DFT results

[LAK on r2SCAN geometries] amorphous InGaZnO4 of low density (5.53 g/cm³), O atom (bonded to 2 In and 1 Ga; 2.74 Å from the defect) at interstitial H (charge -1; as H on metal; nearest metals In at 1.8 Å, In at 2.1 Å, Zn at 2.9 Å, In at 3.4 Å and In at 3.5 Å) (remark: such values missed their lab check; a learned potential made the glass; usually not the lowest form at this charge): oxygen-17 quadrupolar coupling C_Q = 4.01 MHz